Compound; Symmetry; Case; Method; Remark; Result
α-cristobalite SiO2(101) surface with 4.9 single silanol groups/nm²; -; "reaction O-SiHMe2* + H → O-SiHMe(CH2)* + H2 (hydrogen abstraction by a radical; following O-H* + SiH2Me2 → O-SiHMe2* + H2; the grafted Si is bonded to one O of the surface), 1.63 nm² cell"; rev-vdW-DF2//r2SCAN+rVV10; not checked against measurements; "energy barrier relative to the adsorbed reactants 0.22 eV; relative energy of the TS (separated reactants = 0) 0.14 eV; reverse barrier height measured from the adsorbed product state 0.33 eV; overall barrier for reaction and desorption, taken as the largest uphill energy difference from any earlier to any later state 0.22 eV"
unsupported (001) nanosheet comprising 6 cationic layers of orthorhombic Pca21-ZrO2; -; polar axis c, with 1 × (O replaced by NH) on each face per 27 Å² cell, faces named by its polarization as cut; r2SCAN+rVV10; "not checked against measurements; the film left that phase as it relaxed, and what it became depends on the search; rough, as the bare film leaves this phase"; ΔE per O → NH substitution vs. the bare slab (NH3 in, H2O out, negative if favorable) 0.863 eV
cubic tantalum mononitride; Fm-3m; N lattice sites left vacant at random, 2.9 per 100 lattice sites, or 6% of the N sites; PBEsol; the perfect host distorts too; "shortest N–N distance 2.77 angstrom; smallest separation between any nitrogen atom and its nearest tantalum neighbour 2.11 angstrom; shortest Ta–Ta distance 2.76 angstrom"
reaction Ru(acac)3* → Ru(acac)2* + acac* on Ru(0001) precovered with 3.8 NH per nm²; -; 1.59 nm² cell, acac: acetylacetonate; harmonic transition-state theory on RPBE//rev-vdW-DF2; "the barrier may be too high, as the path starts above the reactants' lowest state; DFT didn't follow the whole path; may be too fast, as any rise to the separated fragments isn't counted; the reactant is unbound in this method, so this means little"; "log10(k1/s⁻¹), forward step, T = 200 °C 6.2; log10(k1/s⁻¹), forward step, T = 300 °C 7.3; log10(k1/s⁻¹), forward step, T = 400 °C 8.1"
sapphire (aluminium oxide); -; hydrogen in an interstitial position neighboring lanthanum incorporated on the aluminum sublattice, charge -1, C1 symmetry, local vibrational mode: the 3rd highest of 3; r²SCAN; -; "fraction of the mode's kinetic energy localized on the defect's H atom 0.89; fraction of the mode's kinetic energy on one O atom 2.01 Å from the defect H atom 0.04; fraction of the mode's kinetic energy on one O atom 2.10 Å from the defect H atom 0.02; inclination to the c axis of the motion of the hydrogen atom in the defect 89 deg"
amorphous InGaZnO4 cooled from the melt at 270 K/ps; -; "O atom (of a hydroxyl; neighbours Ga at 1.90 Å (which has 4 O), In at 2.30 Å (6 O); H at 0.971 Å; 0.97 Å from the defect) at interstitial H (charge -1; as a hydroxyl; nearest metals Ga at 2.4 Å, In at 2.6 Å, In at 2.6 Å, Zn at 3.0 Å and Ga at 3.2 Å)"; HSE06 on r2SCAN geometries; "such values missed their lab check; a learned potential made the glass; it may ionize in a larger cell; metals trap two of the electrons, and in HSE06 such forms are almost never as stable as charge +1; includes a lasting rearrangement of the glass"; "C_Q (e²qQ/h) of ¹⁷O -6.17 MHz; asymmetry ηQ of the quadrupole coupling tensor 0.83"
Ru ad-cluster of 5 atoms on Co(0001); -; unreacted with the surface; r2SCAN+rVV10; this method missed its lab check; energy of the heaped or upright form less the flat-lying form 1.07 eV
EtCp adsorbed on Mo(110); -; -; rev-vdW-DF2; -; "nearest surface Mo distance from adsorbate C 2.23 angstrom; longest C-C bond length in the adsorbate 1.54 angstrom"
interstitial B at the (131) twin boundary of C54-TiSi2; -; 1.37 solute atoms per nm², with a the shortest axis and c the longest; PBEsol + Landauer transport; "the same calculation in r2SCAN missed its lab check on pure metals' clean boundaries; may not be converged"; "excess specific resistance relative to the clean boundary 0.050 fΩ m²; AR 1.97 fΩ m²; mean electron reflection probability 55.1 %; conductance per area from the Landauer formula 0.2800 ×10¹⁵ S/m²"
monoclinic hafnium dioxide; -; oxygen vacancy neighboring silicon incorporated on the hafnium sublattice, charge +1, spin 1/2, on the O site with 3 Hf at a mean 2.08 Å, about C1 symmetry, nucleus: O with 4 Hf at 2.11 to 2.30 Å, 2.11 Å from the atom with the most spin; r2SCAN on HSE06 geometries; this charge is never the stable one; "nuclear quadrupole coupling constant of ¹⁷O -0.70 MHz; ∫(ρ↑ − ρ↓) dV over the atom's Voronoi cell 0.014 electrons"
the gas-phase reaction CoCp2 + Si(OH)4 → Co(OSi(OH)3)Cp + CpH; -; "second reactant: a molecular model of a silanol, in a model with no Si-H; surface modeled: silica"; ωB97X-D3(BJ); -; "activation entropy at 298 K and 1 bar (from separated reactants, quartet path) -145.4 J/(mol K); zero-point contribution to the activation enthalpy (from separated reactants, quartet path) -10.4 kJ/mol"
gaseous POF⁻; -; doublet, anion of: fluorooxophosphorus; ωB97X-D3(BJ); -; "P–O distance 1.514 angstrom; P–F distance 1.694 angstrom; bond angle ∠(F–P–O) 106 deg"
hexagonal titanium; P6_3/mmc; randomly distributed Al_Ti substitutional defects, 12.0 per 100 lattice sites, atoms at rest, averaged over directions; r2SCAN + Kubo-Greenwood on PBEsol geometries; not checked against measurements; "ρ0 140 μΩ-cm; specific residual resistivity of the defects ρ0/c 12 μΩ cm per % of sites"
gaseous GeH2(OH2)⁺; -; doublet, cation of: aquadihydridogermanium; ωB97X-D3(BJ); -; "central atom–ligand distance d(Ge–H) 1.534 angstrom; Ge–O distance 2.000 angstrom; hydrogen–germanium–hydrogen angle 119 deg; bond angle ∠(H–Ge–O) 96 deg"
elemental silicon; -; carbon in an interstitial position neighboring antimony at a substitutional site, charge +2, spin 1/2, about Cs symmetry, nucleus: Si with 1 C at 1.82 Å, 2 Si at 2.33 Å and 1 Sb at 2.68 Å, 1.82 Å from the atom with the most spin; DD-PBE0 on HSE06 geometries; the isotropic part lacks core polarization; "²⁹Si Fermi contact term 26.5 MHz; ²⁹Si anisotropic hyperfine parameter b (with A∥ = a + 2b) 0.12 MHz"
β-Si3N4(0001) functionalized with 6.0 NH2 and 6.0 NH per square nanometer; -; reaction N-H* + SiHCl3 → N-SiCl3* + H2 (first ligand exchange), 1.50 nm² cell; rev-vdW-DF2//r2SCAN+rVV10; r2SCAN+rVV10 missed its lab check on barriers; "energy barrier relative to the adsorbed reactants 1.22 eV; relative energy of the TS (separated reactants = 0) 0.67 eV; reverse barrier height measured from the adsorbed product state 1.81 eV; overall barrier for reaction and desorption, taken as the largest uphill energy difference from any earlier to any later state 1.22 eV"
am-In2O3; -; O atom (bonded to 4 In at 2.11 to 2.59 Å) (the higher in coupling of 2 such), defect-free, quenched sample 4; LAK on r2SCAN geometries; "such values missed their lab check; a learned potential made the glass"; C_Q (e²qQ/h) of ¹⁷O 3.48 MHz
reactant complex of the gas-phase oxygen transfer MoCl4 + N2O → MoOCl4 + N2; -; triplet; PBE0-D3(BJ)//ωB97X-D3(BJ); not checked against measurements; ΔH_298 with respect to the isolated reactants -11.4 kJ mol⁻¹
gaseous InH2(NH3); -; name: amminedihydridoindium; binary-encounter-Bethe (BEB) theory on Hartree-Fock orbitals with an ωB97M-V threshold; not checked against measurements; "Maxwellian-averaged ionization rate coefficient at an electron temperature of 2 eV 1.2e-15 m³/s; Maxwellian-averaged ionization rate coefficient at an electron temperature of 3 eV 5.2e-15 m³/s; Maxwellian-averaged ionization rate coefficient at an electron temperature of 5 eV 2.1e-14 m³/s; Maxwellian-averaged ionization rate coefficient at an electron temperature of 10 eV 7.7e-14 m³/s"
polar dissociation of an isolated GeF3(OH) molecule to GeF3⁺ and OH⁻ by electron impact; -; -; ωB97M-V//ωB97X-D3(BJ); not checked against measurements; thermochemical threshold at 0 K 12.75 eV
gas-phase electron-impact dissociative ionization Ge(O)H2 + e⁻ → Ge(O)H⁺ (rearranged) + H + 2e⁻; -; -; B2GP-PLYP-D3(BJ)//ωB97X-D3(BJ); not checked against measurements; thermochemical threshold at 0 K 8.51 eV
reaction Ir(acac)(CO)2* + H* → Ir(CO)2* + Hacac* on Si-terminated IrSi(011) (axes b < a < c); -; Hacac: acetylacetone (enol), acac: acetylacetonate; harmonic transition-state theory on r2SCAN+rVV10//rev-vdW-DF2; "the same calculation in rev-vdW-DF2 missed its lab check on barriers; only an estimate, as no saddle converged"; "common logarithm of the rate constant of the forward reaction in s⁻¹ per site, at 200 °C and unit coverages -1.6; common logarithm of the rate constant of the forward reaction in s⁻¹ per site, at 300 °C and unit coverages 1.1; common logarithm of the rate constant of the forward reaction in s⁻¹ per site, at 400 °C and unit coverages 3.0; log10 of the reverse rate constant in s⁻¹ at 300 °C, per site at unit coverages -4.7"
the gas-phase ligand exchange Ir(acac)(CO)2 + Si2H6 → IrH(CO)2 + CH3C(O)CHC(CH3)OSiH2SiH3; -; acac: acetylacetonate; ωB97X-D3(BJ); -; "length of the reacting Ir–O bond in the first reactant 2.04 angstrom; first-reactant Mayer bond order for the Ir–O bond that undergoes reaction 0.94; Hirshfeld charge of Ir in the first reactant 0.09 e; reacting Si-H bond distance in reactant 2 1.49 angstrom; second-reactant Mayer bond order for the Si–H bond that undergoes reaction 0.95; Hirshfeld charge q(Si) at the reaction centre of the second reactant 0.2 e"
wurtzite BeO; P63mc; P on O's site; r2SCAN with HSE06 band edges; "a charge may not be stable; the host's gap may be too narrow; this method missed its lab check"; "double donor level (1+/2+) above Ev 3.04 eV; double donor level (1+/2+) below Ec 6.52 eV; donor level (0/1+) above Ev 3.12 eV; donor ionization energy (0/1+) 6.44 eV"
amorphous In-Zn oxide (In:Zn = 1:5); -; hydroxyl's H at interstitial H (charge +1); r²SCAN; "such values missed their lab check, which had only other elements; a learned potential made the glass; most sites include a lasting rearrangement of the glass"; "²H quadrupole coupling e²qQ/h (C_Q), average magnitude over 8 sites 0.259 MHz; minimum magnitude of the ²H quadrupolar coupling constant C_Q over 8 sites 0.143 MHz; unsigned quadrupolar coupling C_Q of the ²H nucleus, greatest value among 8 sites 0.301 MHz; standard deviation (1σ) of the magnitude of the ²H quadrupolar coupling constant C_Q over 8 sites 0.054 MHz"
RuClBr2 + Br⁻ channel of DEA to gaseous RuClBr3; -; -; ωB97M-V//ωB97X-D3(BJ); not checked against measurements; thermochemical threshold at 0 K -1.39 eV
the aqueous equilibrium [Sc(H2O)7]³⁺ + F⁻ ⇌ [ScF(H2O)5]²⁺ + 2 H2O; -; -; r2SCAN-D4/SMD//B3LYP-D4 with 12 explicit outer waters; "the same calculation in ωB97M-V/SMD missed its lab check; the method's mean absolute error on like measurements is 1.9 log units"; log10 of the complex formation constant at 25 °C 5.7
splitting of the germanium–hydrogen bond of Ge(SiH3)F2–H (a cluster mimicking SiGe) by solvent water; -; 3 further explicit waters, in pure water, associative path; PBE0-D3(BJ)/SMD//B3LYP-D4; this method missed its lab check; "ΔG of the reactant complex vs. separated reactants (25 °C) 21.0 kJ mol⁻¹; free energy of TS1 (Ge–O formation with H transfer) relative to the isolated reactants at 25 °C 60.1 kJ mol⁻¹; Gibbs free energy of the intermediate (adduct) relative to the separated reactants at 25 °C 29.1 kJ mol⁻¹; free energy of the second transition state (Ge–H bond breaking and hydrogen transfer) with respect to the isolated reactants at 25 °C 106.7 kJ mol⁻¹; ΔG of the product complex vs. separated reactants (25 °C) 8.5 kJ mol⁻¹"
COH adsorption on Ni-terminated δ-Ni2Si(100), axes ordered b < a < c; -; -; RPBE//rev-vdW-DF2; the same calculation in rev-vdW-DF2 missed its lab check; energy of formation from CH4(g), H2O(g) and H2(g) 2.76 eV
aqueous-phase Si–H scission of SiF3-H by the OH⁻ ion; -; 3 further explicit waters, etchant at 1 mol/L, associative path; r2SCAN-D4/SMD//B3LYP-D4; this method missed its lab check; "maximum Gibbs energy rise from the reactants or any minimum to a later transition state at 25 °C 78.0 kJ mol⁻¹; lg(k/s⁻¹) per bond from Eyring theory at 25 °C and c(etchant) = 1 mol/L -0.9"
gaseous SiFI3; -; name: fluorotriiodosilane; binary-encounter-Bethe (BEB) theory on Hartree-Fock orbitals with an ωB97M-V threshold; not checked against measurements; "total electron-impact ionization cross section at 70 eV 17.7 Å²; total electron-impact ionization cross section at 100 eV 16.4 Å²; total electron-impact ionization cross section at 200 eV 12.3 Å²; total electron-impact ionization cross section at 500 eV 6.88 Å²; total electron-impact ionization cross section at 1000 eV 4.10 Å²"
gas-phase dissociative ionization e⁻ + BHMe → BH + CH3⁺ + 2 e⁻; -; -; r2SCAN-D4//ωB97X-D3(BJ); not checked against measurements; thermochemical threshold at 0 K 14.06 eV